{"compound": "Al-doped, O-deficient tetragonal ZrO2 (P42/nmc) with Al on 6.25% of cation sites and compensating vacancies on 1.56% of O sites", "system": "Zr30Al2O63 SQS supercell, one configuration, matched to the polar phase's (001) plane at -2% biaxial strain, own lowest-energy orientation", "method": "r2SCAN", "remark": "the same calculation in r2SCAN+rVV10 missed its lab check", "mean strain-clamped static permittivity, electronic plus ionic": 36.7, "static ε^S_33 in the film frame, with the fourfold axis in the film plane": 48.4, "smallest eigenvalue of the static ε_r tensor at zero strain change": 19.1, "middle principal static relative permittivity at fixed strain": 42.3, "maximum principal value of the clamped static dielectric tensor (constant strain)": 48.7}
{"compound": "polar orthorhombic HfO2 (space group Pca2_1) with 6.25% of the cations replaced by Al and 3.12% of the anions replaced by F", "system": "zero pressure, one Hf30Al2O62F2 SQS", "method": "LDA", "mean strain-clamped static permittivity, electronic plus ionic": 22.0, "ε_11^S (static, a = long axis)": 20.3, "static dielectric constant along b at fixed strain": 23.2, "static dielectric tensor component ε_33 at fixed strain, with 3 along the polar axis c": 22.5}
{"compound": "La-doped, O-deficient tetragonal HfO2 (P42/nmc) with La on 6.25% of cation sites and compensating vacancies on 1.56% of O sites", "system": "Hf30La2O63 SQS supercell, one configuration, matched to the polar phase's (111) plane at -3% biaxial strain, own lowest-energy orientation", "method": "PBEsol", "remark": "the same calculation in r2SCAN+rVV10 missed its lab check; the tetragonal cell is distorted, and is tetragonal only on average", "mean strain-clamped static permittivity, electronic plus ionic": 34.7, "static ε^S_33 in the film frame, fourfold axis at ~55° to the film normal": 44.7, "smallest eigenvalue of the static ε_r tensor at zero strain change": 27.0, "middle principal static relative permittivity at fixed strain": 28.0, "maximum principal value of the clamped static dielectric tensor (constant strain)": 49.0}
{"compound": "polar Pca2₁ Hf0.5Zr0.5O2 containing Sc on 6.25% of cation sites together with compensating O-site vacancies on 1.56% of O sites", "system": "(001) film, -1% biaxial strain, one Hf15Zr15Sc2O63 SQS", "method": "LDA", "remark": "not checked against measurements", "mean strain-clamped static permittivity, electronic plus ionic": 22.0, "ε_zz^S (static, z along the film normal)": 23.6, "average high-frequency dielectric constant ε_∞": 5.28, "ε_11^S (static, a = long axis)": 19.2, "static dielectric constant along b at fixed strain": 23.2, "static dielectric tensor component ε_33 at fixed strain, with 3 along the polar axis c": 23.6}